{"formula": "GeSn2N4", "sg": "Pm, monoclinic", "xc": "PBE", "density ρ [g/cm3]": 5.632, "average distance from each atom to its closest neighbor [Å]": 1.956, "length of lattice vector a [Å]": 8.575, "unit-cell parameter b [Å]": 3.342, "unit-cell edge length c [Å]": 8.618, "β (conventional cell) [deg]": 119.1}
{"formula": "Eu2HgBi", "sg": "Fm-3m", "xc": "PBE", "density ρ [g/cm3]": 9.489, "average distance from each atom to its closest neighbor [Å]": 3.436, "length of lattice vector a [Å]": 7.934, "average nearest-neighbor distance at the 8-coordinate Bi site [Å]": 3.436}